EAM (force field) predicts that ZrPt$_{2}$Ni [P4/mmm, no. 123] (remark: doubtful: it relaxed to a cell whose proportions differ from the given one's by over 8%) has a wavenumber of the lowest-lying optical phonon at the Brillouin zone centre (negative if imaginary) of 68.55 1/cm.
MACE-MPA-0 (machine-learned potential) gives monoclinic Cu$_{2}$SiS$_{3}$ (+3.6% [010]/[100] shear strain) a wavenumber of the lowest-lying optical phonon at the Brillouin zone centre (negative if imaginary) of 58.78 1/cm.
Stillinger-Weber (force field) gives Hg$_{4}$SSe$_{3}$ [P-4m2, no. 115] a wavenumber of the lowest-lying optical phonon at the Brillouin zone centre (negative if imaginary) of 43.92 1/cm.
LDA gives CaMgAsCl [R-3m, no. 166] (external pressure of 1.5 GPa) (remark: doubtful: it relaxed to a cell whose proportions differ from the given one's by over 8%) a wavenumber of the lowest-lying optical phonon at the Brillouin zone centre (negative if imaginary) of 89.33 1/cm.
LDA gives AlB2-type ScZn$_{2}$ (biaxially strained by -1% in the (0001) plane) a wavenumber of the lowest-lying optical phonon at the Brillouin zone centre (negative if imaginary) of 122.6 1/cm.
r2SCAN predicts that Zr$_{3}$GeO$_{8}$ [I-42m, no. 121] (+0.75% [001]/[110] shear strain) has a wavenumber of the lowest-lying optical phonon at the Brillouin zone centre (negative if imaginary) of 133.5 1/cm, an average ε$_{∞}$ of 4.784 and a directionally averaged long-wavelength refractive index of 2.187.
LDA gives SnGe [P3m1, no. 156] (external pressure of 3 GPa) a wavenumber of the lowest-lying optical phonon at the Brillouin zone centre (negative if imaginary) of 35.62 1/cm.
HSEsol predicts that Li$_{2}$LaInO$_{4}$ [I-42m, no. 121] has a wavenumber of the lowest-lying optical phonon at the Brillouin zone centre (negative if imaginary) of 161.1 1/cm.
PBEsol gives SrCu$_{4}$In [F-43m, no. 216] a wavenumber of the lowest-lying optical phonon at the Brillouin zone centre (negative if imaginary) of 95.51 1/cm, an electron-phonon coupling parameter of 0.317 and an electron mean free path at room temperature of 8.250 nm.
r2SCAN predicts that WRu2Ni [P4/mmm] (+1% uniaxial strain along [001]) has a wavenumber of the lowest-lying optical phonon at the Brillouin zone centre (negative if imaginary) of 110.8 1/cm.
SevenNet-l3i5 (machine-learned potential) predicts that ReO3-type tungsten trioxide (biaxially strained by +3.6% in the (111) plane, cell otherwise fixed) has a wavenumber of the lowest-lying optical phonon at the Brillouin zone centre (negative if imaginary) of -262.5 1/cm.
PBEsol gives RbAg2H2F [I4/mmm] (on the lattice of RbK2H2F) a wavenumber of the lowest-lying optical phonon at the Brillouin zone centre (negative if imaginary) of -550.8 1/cm, an average ε$_{∞}$ of 5.962, a directionally averaged long-wavelength refractive index of 2.442 and a linear birefringence (e-ray index minus o-ray index) of -1.048.